At the GGA-PBEsol level, Bi substituting for Si (Bi_Si) (site 2 of 3) in ordered Sn1.5Si1.5N4 [Pm] (1/6 substitution) (remark: doubtful) shows a total spin magnetic moment of the cell of 0.500 Bohr magnetons and a maximum local spin moment of 0.079 Bohr magnetons.